compound & space group & system & method & εs & measured \\
\hline
rhombohedral RbLi₂YCl₆ & R3̄ & - & r2SCAN & 7.1 & - \\
Ta2O5 & Fdd2 & on the lattice of V2O5 & PBEsol & 31.1 & unstrained Ta2O5 (amorphous): static permittivity 25 \\
rhombohedral MgCdZn₃S₅ & R3m & -2% biaxial strain in the (0001) plane & PBEsol & 8.5 & - \\
trigonal CsRb₂I₃ & P3̄m1 & - & N12 & 5.8 & - \\
monoclinic TlInCl₂F₄ & C2/m & - & r2SCAN+D3(BJ)-ATM & 9.2 & - \\
Rb2NaLiTe2 & P-4m2 & - & PBEsol & 9.2 & - \\
cubic gallium niobate & F4̄3m & +1.5% uniaxial strain along [110], other dimensions held & PBEsol & 4.3 & - \\
cubic Fr₂AgInCl₆ & Fm3̄m & - & r2SCAN+D3(BJ) & 7.9 & - \\